DFT results

We ran DFT (r2SCAN) on hexagonal Zr$_{5}$Ge$_{3}$Si (P6$_{3}$/mcm, #193) and found that its H$_{2}$ uptake by weight in the first reaction step is 0.07 %.